When Fe3Al (110) on a cubic GaN (110) substrate is calculated with r2SCAN+rVV10 (remark: this method failed a lab check: work of separation), the W_sep is 2.51 J m-2.

We ran r2SCAN+rVV10 on Pm-3m TmMg(100) on Fm-3m Cu(100) and found that its W_sep is 2.89 J m-2, its smallest cross-interface atomic separation is 2.56 Å and its work function difference (TmMg minus Cu) is -1.42 eV.